Calculated properties

DFT (PBEsol) run on ordered MgScIn0.5Ga0.5C2 in I-42m finished: volume = 15.1 Å^3/atom